When KMgP in P4/nmm is calculated with r²SCAN with spin-orbit coupling, the valence-band-edge spin splitting calculated with r²SCAN is 0.000 meV, the Rashba parameter at the VBM (r2SCAN) is 0.00 eV Å, the CBM spin splitting (r2SCAN) is 0.000 meV, the Rashba coupling strength α_R at the bottom of the conduction band in r2SCAN is 0.00 eV Å and the valence-band-edge valley splitting calculated with r²SCAN is 0.000 meV.
We ran r²SCAN with spin-orbit coupling on Na2PoI6 in P-31m and found that its valence-band-edge spin splitting calculated with r²SCAN is 0.000 meV, its Rashba parameter at the VBM (r2SCAN) is 0.00 eV Å, its CBM spin splitting (r2SCAN) is 0.000 meV, its Rashba coupling strength α_R at the bottom of the conduction band in r2SCAN is 0.00 eV Å and its valence-band-edge valley splitting calculated with r²SCAN is 0.000 meV.
We ran r²SCAN with spin-orbit coupling on AsTeCl in P-3m1, no. 164 and found that its valence-band-edge spin splitting calculated with r²SCAN is 0.000 meV, its Rashba parameter at the VBM (r2SCAN) is 0.00 eV Å, its CBM spin splitting (r2SCAN) is 0.000 meV, its Rashba coupling strength α_R at the bottom of the conduction band in r2SCAN is 0.00 eV Å and its valence-band-edge valley splitting calculated with r²SCAN is 0.000 meV.
We ran r²SCAN with spin-orbit coupling on HP-Bi2O3 and found that its valence-band-edge spin splitting calculated with r²SCAN is 3 meV, its Rashba parameter at the VBM (r2SCAN) is 0.06 eV Å, its uniaxial share of the spin texture around the valence band maximum, calculated with r2SCAN is 50 %, its r2SCAN overall share of valence-band-edge spins along a single axis is 50 % and its CBM spin splitting (r2SCAN) is 7 meV.
We ran r²SCAN with spin-orbit coupling on BaCaLu2O5 in Cmcm, no. 63 and found that its valence-band-edge spin splitting calculated with r²SCAN is 0.000 meV, its Rashba parameter at the VBM (r2SCAN) is 0.00 eV Å, its CBM spin splitting (r2SCAN) is 0.000 meV, its Rashba coupling strength α_R at the bottom of the conduction band in r2SCAN is 0.00 eV Å and its valence-band-edge valley splitting calculated with r²SCAN is 0.000 meV.
We ran r²SCAN with spin-orbit coupling on ordered CsIn0.5Ga0.5Br3 in Fm-3m, no. 225 and found that its valence-band-edge spin splitting calculated with r²SCAN is 0.000 meV, its Rashba parameter at the VBM (r2SCAN) is 0.00 eV Å, its CBM spin splitting (r2SCAN) is 0.000 meV, its Rashba coupling strength α_R at the bottom of the conduction band in r2SCAN is 0.00 eV Å and its valence-band-edge valley splitting calculated with r²SCAN is 0.000 meV.
When MoRe2Se4 in P-1, no. 2 is calculated with r²SCAN with spin-orbit coupling, the valence-band-edge spin splitting calculated with r²SCAN is 0.000 meV, the Rashba parameter at the VBM (r2SCAN) is 0.00 eV Å, the CBM spin splitting (r2SCAN) is 0.000 meV, the Rashba coupling strength α_R at the bottom of the conduction band in r2SCAN is 0.00 eV Å and the valence-band-edge valley splitting calculated with r²SCAN is 0.000 meV.
When Cs2NiAs2 in Cmcm, no. 63 is calculated with r²SCAN with spin-orbit coupling, the valence-band-edge spin splitting calculated with r²SCAN is 0.000 meV, the Rashba parameter at the VBM (r2SCAN) is 0.00 eV Å, the CBM spin splitting (r2SCAN) is 0.000 meV, the Rashba coupling strength α_R at the bottom of the conduction band in r2SCAN is 0.00 eV Å and the valence-band-edge valley splitting calculated with r²SCAN is 0.000 meV.
We ran r²SCAN with spin-orbit coupling on CsCaBi in P4/nmm, no. 129 and found that its valence-band-edge spin splitting calculated with r²SCAN is 0.000 meV, its Rashba parameter at the VBM (r2SCAN) is 0.00 eV Å, its CBM spin splitting (r2SCAN) is 0.000 meV, its Rashba coupling strength α_R at the bottom of the conduction band in r2SCAN is 0.00 eV Å and its valence-band-edge valley splitting calculated with r²SCAN is 0.000 meV.
We ran r²SCAN with spin-orbit coupling on ordered K0.5Na0.5LuO2 in R-3m, no. 166 and found that its valence-band-edge spin splitting calculated with r²SCAN is 0.000 meV, its Rashba parameter at the VBM (r2SCAN) is 0.00 eV Å, its CBM spin splitting (r2SCAN) is 0.000 meV, its Rashba coupling strength α_R at the bottom of the conduction band in r2SCAN is 0.00 eV Å and its valence-band-edge valley splitting calculated with r²SCAN is 0.000 meV.
When NaPbBiTe3 in Cm is calculated with r²SCAN with spin-orbit coupling, the valence-band-edge spin splitting calculated with r²SCAN is 34 meV, the Rashba parameter at the VBM (r2SCAN) is 1.59 eV Å, the uniaxial share of the spin texture around the valence band maximum, calculated with r2SCAN is 100 %, the r2SCAN overall share of valence-band-edge spins along a single axis is 100 % and the CBM spin splitting (r2SCAN) is 240 meV.
When CsAsS2 in Cc, no. 9 is calculated with r²SCAN with spin-orbit coupling, the valence-band-edge spin splitting calculated with r²SCAN is 10 meV, the CBM spin splitting (r2SCAN) is 2 meV, the Rashba coupling strength α_R at the bottom of the conduction band in r2SCAN is 0.06 eV Å, the r²SCAN single-axis weight of the spin polarisation at the bottom of the conduction band is 98 % and the overall proportion of CBM spin polarization along one axis from r2SCAN is 98 %.
When LuHfN2Br in R-3m is calculated with r²SCAN with spin-orbit coupling, the valence-band-edge spin splitting calculated with r²SCAN is 0.000 meV, the Rashba parameter at the VBM (r2SCAN) is 0.00 eV Å, the CBM spin splitting (r2SCAN) is 0.000 meV, the Rashba coupling strength α_R at the bottom of the conduction band in r2SCAN is 0.00 eV Å and the valence-band-edge valley splitting calculated with r²SCAN is 0.000 meV.
When TlVF6 in R-3, no. 148 is calculated with r²SCAN with spin-orbit coupling, the valence-band-edge spin splitting calculated with r²SCAN is 0.000 meV, the Rashba parameter at the VBM (r2SCAN) is 0.00 eV Å, the CBM spin splitting (r2SCAN) is 0.000 meV, the Rashba coupling strength α_R at the bottom of the conduction band in r2SCAN is 0.00 eV Å and the valence-band-edge valley splitting calculated with r²SCAN is 0.000 meV.
We ran r²SCAN with spin-orbit coupling on half-Heusler TaRuSb and found that its valence-band-edge spin splitting calculated with r²SCAN is 25 meV, its Rashba parameter at the VBM (r2SCAN) is 0.34 eV Å, its CBM spin splitting (r2SCAN) is 0.000 meV, its Rashba coupling strength α_R at the bottom of the conduction band in r2SCAN is 0.06 eV Å and its r²SCAN single-axis weight of the spin polarisation at the bottom of the conduction band is 50 %.
We ran r²SCAN with spin-orbit coupling on Tl2Sn2S5 in C2/c and found that its valence-band-edge spin splitting calculated with r²SCAN is 0.000 meV, its Rashba parameter at the VBM (r2SCAN) is 0.00 eV Å, its CBM spin splitting (r2SCAN) is 0.000 meV, its Rashba coupling strength α_R at the bottom of the conduction band in r2SCAN is 0.00 eV Å and its valence-band-edge valley splitting calculated with r²SCAN is 0.000 meV.
We ran r²SCAN with spin-orbit coupling on BiSiTe3 in R-3, no. 148 and found that its valence-band-edge spin splitting calculated with r²SCAN is 0.000 meV, its Rashba parameter at the VBM (r2SCAN) is 0.00 eV Å, its CBM spin splitting (r2SCAN) is 0.000 meV, its Rashba coupling strength α_R at the bottom of the conduction band in r2SCAN is 0.00 eV Å and its valence-band-edge valley splitting calculated with r²SCAN is 0.000 meV.
When WSe2 in R3m is calculated with r²SCAN with spin-orbit coupling, the valence-band-edge spin splitting calculated with r²SCAN is 0.000 meV, the Rashba parameter at the VBM (r2SCAN) is 0.00 eV Å, the CBM spin splitting (r2SCAN) is 193 meV and the valence-band-edge valley splitting calculated with r²SCAN is 0.000 meV.
We ran r²SCAN with spin-orbit coupling on PtSnTe in P213, no. 198 and found that its valence-band-edge spin splitting calculated with r²SCAN is 53 meV, its CBM spin splitting (r2SCAN) is 27 meV and its valence-band-edge valley splitting calculated with r²SCAN is 53 meV.
We ran r²SCAN with spin-orbit coupling on Cs2PbSn in C2/c, no. 15 and found that its valence-band-edge spin splitting calculated with r²SCAN is 0.000 meV, its Rashba parameter at the VBM (r2SCAN) is 0.00 eV Å, its CBM spin splitting (r2SCAN) is 0.000 meV, its Rashba coupling strength α_R at the bottom of the conduction band in r2SCAN is 0.00 eV Å and its valence-band-edge valley splitting calculated with r²SCAN is 0.000 meV.
When Ca5Sb2Te3Cl10 in R-3m is calculated with r²SCAN with spin-orbit coupling, the valence-band-edge spin splitting calculated with r²SCAN is 0.000 meV, the Rashba parameter at the VBM (r2SCAN) is 0.00 eV Å, the CBM spin splitting (r2SCAN) is 0.000 meV, the Rashba coupling strength α_R at the bottom of the conduction band in r2SCAN is 0.00 eV Å and the valence-band-edge valley splitting calculated with r²SCAN is 0.000 meV.
When BiAu3S3 in R3c, no. 161 is calculated with r²SCAN with spin-orbit coupling, the valence-band-edge spin splitting calculated with r²SCAN is 30 meV, the Rashba parameter at the VBM (r2SCAN) is 0.41 eV Å, the uniaxial share of the spin texture around the valence band maximum, calculated with r2SCAN is 50 %, the r2SCAN overall share of valence-band-edge spins along a single axis is 50 % and the CBM spin splitting (r2SCAN) is 333 meV.
When BiTeF in P63mc, no. 186 is calculated with r²SCAN with spin-orbit coupling, the valence-band-edge spin splitting calculated with r²SCAN is 250 meV, the CBM spin splitting (r2SCAN) is 782 meV and the valence-band-edge valley splitting calculated with r²SCAN is 0.000 meV.
When Tl2HgTiSe4 in I-42m, no. 121 is calculated with r²SCAN with spin-orbit coupling, the valence-band-edge spin splitting calculated with r²SCAN is 0.000 meV, the CBM spin splitting (r2SCAN) is 25 meV, the Rashba coupling strength α_R at the bottom of the conduction band in r2SCAN is 0.37 eV Å, the r²SCAN single-axis weight of the spin polarisation at the bottom of the conduction band is 50 % and the overall proportion of CBM spin polarization along one axis from r2SCAN is 50 %.
When HgSiO2 in Fd-3m is calculated with r²SCAN with spin-orbit coupling, the valence-band-edge spin splitting calculated with r²SCAN is 0.000 meV, the Rashba parameter at the VBM (r2SCAN) is 0.00 eV Å, the CBM spin splitting (r2SCAN) is 0.000 meV, the Rashba coupling strength α_R at the bottom of the conduction band in r2SCAN is 0.00 eV Å and the valence-band-edge valley splitting calculated with r²SCAN is 0.000 meV.
When LiCu3S2 in P21, no. 4 is calculated with r²SCAN with spin-orbit coupling, the valence-band-edge spin splitting calculated with r²SCAN is 42 meV, the CBM spin splitting (r2SCAN) is 0.000 meV, the Rashba coupling strength α_R at the bottom of the conduction band in r2SCAN is 0.04 eV Å and the valence-band-edge valley splitting calculated with r²SCAN is 0.000 meV.